formula & symmetry & theory & result \\
\hline
FeCo2Ge & No. 123 & r2SCAN meta-GGA & shortest Co–Fe bond length 2.47 angstrom; shortest Co–Ge bond length 2.47 angstrom \\
UDyBa2O6 & No. 87 & r2SCAN+U & shortest U–O bond length 2.16 angstrom; shortest Dy–O bond length 2.25 angstrom; shortest Ba–O bond length 2.79 angstrom \\